Computed values

compound  symmetry  case  method  remark  theoretical band gap [eV]  lab value
orthorhombic Al1 As1 B3 Sb3  Amm2, no. 38  at a pressure of 1.5 GPa  OFR2  -  0.6  -
tetragonal ordered AgI0.25Cl0.25Br0.5  I-4, no. 82  -  HISS  -  3.0  -
monoclinic As3 Cu1 Ge2  Cm, no. 8  -  HSEsol  -  0.0  -
rhombohedral ordered PbS0.2Te0.8  R3m, no. 160  -  r²SCAN0  -  1.7  -
monoclinic ordered Mg0.5Zn0.25Cd0.25Se  Cm, no. 8  (010) plane strained biaxially by +2%  HSE06  -  2.4  -
Zr2AuAg  Cmmm  -  HSE06  doubtful: it relaxed to a cell whose proportions differ from the given one's by over 8%  0.0  -
rhombohedral B1 Br1 Ca2 N2  R-3m, no. 166  at the lattice parameters of Ca2BN2Cl  LDA  -  3.3  -
zinc blende cadmium(II) selenide  F-43m, no. 216  uniaxially strained by -3% along [111]  PBEsol  -  0.4  unstrained CdSe (zincblende, F-43m): band gap = 1.7 eV (300 K)